Calculated properties

Calculations on V_O near the orthorhombic Hf0.5Zr0.5O2(100)/amorphous SiO2 interface (site with 1 Hf and 1 Si neighbors in amorphous SiO2, 0.7 Å away from interface 2) with HISS (remark: one site in one model; shallow levels aren't counted; includes a wider rearrangement of the stack; probably a metastable form) yield a stable charge state with the Fermi level at the VBM of orthorhombic Hf0.5Zr0.5O2 of 2 e.